DFT results

## Ga2 Pt2 Sr1 Zn1 (P-3m1, #164)
r²SCAN results
absorption cross section per particle volume (C_abs/V) for a small sphere immersed in water, 400 to 700 nm: 25 μm²/μm³
absorption cross section per particle volume (C_abs/V) for a small sphere immersed in water, 700 to 1350 nm: 2.3 μm²/μm³

## Ag2 Cl5 Mg1 (C2/m, #12)
r2SCAN+rVV10 results
absorption cross section per particle volume (C_abs/V) for a small sphere immersed in water, 400 to 700 nm: 7.5 μm²/μm³
absorption cross section per particle volume (C_abs/V) for a small sphere immersed in water, 700 to 1350 nm: 17 μm²/μm³

## As1 P2 Sn3 (I4/mmm, #139)
r²SCAN results
absorption cross section per particle volume (C_abs/V) for a small sphere immersed in water, 400 to 700 nm: 7.4 μm²/μm³
absorption cross section per particle volume (C_abs/V) for a small sphere immersed in water, 700 to 1350 nm: 5.8 μm²/μm³

## Mg2 Pd8 Zn1 (P4/mmm, #123)
r²SCAN results
absorption cross section per particle volume (C_abs/V) for a small sphere immersed in water, 400 to 700 nm: 19 μm²/μm³
absorption cross section per particle volume (C_abs/V) for a small sphere immersed in water, 700 to 1350 nm: 4.9 μm²/μm³